First-principles data

DD-PBE0 on HSE06 geometries run on wurtzite AlN (space group No. 186), yttrium–vacancy complex (Y_Al–V_N), charge 0, spin 1/2, about Cs symmetry, nucleus: N with 4 Al at 1.87 to 1.89 Å, 4.18 Å from the atom with the most spin, mean of 2 alike finished: a_iso(¹⁴N) = 8.29 MHz, ¹⁴N dipolar HFCC A_dip (A∥ = A_iso + 2A_dip) = 1.09 MHz, ¹⁴N quadrupole coupling constant e²qQ/h = -0.08 MHz, site spin magnetisation (Voronoi-cell integration) = 0.021 electrons